{"formula": "ordered SrRhGe₀.₅Si₀.₅", "sg": "P4mm", "case": "potassium atom occupying a strontium lattice site (next to 4 Rh and 4 Si), 1/8 substitution", "xc": "DFT (PBEsol)", "cell length a [Å]": 4.098, "unit cell dimension c [Å]": 8.551, "mean dopant–neighbour distance over the 8 closest atoms [Å]": 3.433, "relative change in volume per atom [%]": 1.449}